Computed values

Al2Si2O7 (P21/c), (010) surface, 14.0 Å film by PBEsol -> E_vac − E_VBM 7.9 eV
CsYbI3(001) slab (Pnma, No. 62), 12.5 Å slab by HSE06 (remark: 4f levels left out) -> E_vac − E_VBM 6.9 eV
CaAuSb(10-10) slab (P6_3mc, No. 186), 12.1 Å slab by HSE06 -> E_vac − E_VBM 4.2 eV
Ba3Cu2O5, (010)-oriented slab, slab thickness of about 8 Å, indexed in the ordered cell, Ba atoms nearest the surface replaced with Sr by HSE06 -> E_vac − E_VBM 4.0 eV
Fr3FeF6(110) slab (Fm-3m, No. 225), 6.8 Å slab by r2SCAN -> E_vac − E_VBM 5.4 eV
Cd2Hg3S2Te3 (R3m), (11-20) surface, 8.8 Å film by LDA -> E_vac − E_VBM 5.5 eV
Cd2Hg2ZnTe5(100) slab (I-4m2, No. 119), 9.1 Å slab by r²SCAN+D3(BJ)-ATM -> E_vac − E_VBM 5.3 eV
AgBiF4(101) slab (P4/mmm, No. 123), 13.0 Å slab by HSE06 -> E_vac − E_VBM 7.7 eV
RbSbS2(010) slab (P-1, No. 2), 9.2 Å slab by r2SCAN -> E_vac − E_VBM 5.1 eV
SiBiTe3 (R-3), sheet, 3 layers by rev-vdW-DF2 -> E_vac − E_VBM 5.2 eV
Mg2Cd2HgS5 (Cm), (010) surface, 8.2 Å film by HISS -> E_vac − E_VBM 7.1 eV
Ta2NbO6(101) slab (P4_2/mnm, No. 136), 8.6 Å slab by HSE06 -> E_vac − E_VBM 5.2 eV
EuZnSbF, (100) film, about 8 Å thick, with P for the outermost Sb by PBEsol -> E_vac − E_VBM 2.5 eV
PbPo(110) slab (Fm-3m, No. 225), 9.3 Å slab by TASK -> E_vac − E_VBM 4.6 eV
orthorhombic SiP2 (Pnma), sheet, 1 layer by EV93 -> E_vac − E_VBM 5.4 eV
Cs2BeO2 (C2/m), (010) surface, 5.9 Å film by r2SCAN -> E_vac − E_VBM 2.9 eV
GeSi5(010) slab (P2_1/m, No. 11), hydrogen-terminated film, 3.9 Å thick by HSE03 -> E_vac − E_VBM 5.4 eV
FrAgS(100) slab (Cmcm, No. 63), 10.7 Å slab by PBEsol -> E_vac − E_VBM 4.2 eV
Gadox (Gd2O2S), (11-20) face, 5.7 Å slab by HSE03 -> E_vac − E_VBM 4.5 eV
RbMgSb(100) slab (P4/nmm, No. 129), 17.0 Å slab by r²SCAN+D3(BJ) -> E_vac − E_VBM 3.6 eV
Mo3S5Te (Cm, No. 8), freestanding sheet, number of layers: 2 by optB86b-vdW (remark: doubtful) -> E_vac − E_VBM 4.7 eV
ZrPbO4(110) slab (I4_1md, No. 109), 7.4 Å slab by PBEsol -> E_vac − E_VBM 7.6 eV
LiSO3F (C2/m), sheet, 1 layer by LDA -> E_vac − E_VBM 8.4 eV
RbNaCdO2 (C2/c), (001) surface, 4.8 Å film by HSE06 -> E_vac − E_VBM 3.4 eV
InSb3S6 (Cmc2_1, No. 36), freestanding sheet, number of layers: 2 by r²SCAN+D3(BJ) -> E_vac − E_VBM 6.0 eV
Pd2GeO6 (C2/m, No. 12), freestanding sheet, 1L by HSEsol -> E_vac − E_VBM 9.5 eV
Cd5SSeTe3(010) slab (Cm, No. 8), 6.7 Å slab by TM -> E_vac − E_VBM 5.5 eV
IrBiS(100) slab (Pca2_1, No. 29), 12.3 Å slab by MVS -> E_vac − E_VBM 4.8 eV
Ca2LaBiO6(11-20) slab (R-3, No. 148), 12.0 Å slab by r2SCAN -> E_vac − E_VBM 5.8 eV
Cs3F2Cl(11-20) slab (P-3m1, No. 164), 11.0 Å slab by r²SCAN+D4 -> E_vac − E_VBM 5.4 eV
WMo2Se4Te2 (Cm, No. 8), freestanding sheet, number of layers: 2 by LDA (remark: doubtful) -> E_vac − E_VBM 5.6 eV
Y2ScGaN4 (C2/m), (010) surface, 8.1 Å film by PBEsol -> E_vac − E_VBM 3.5 eV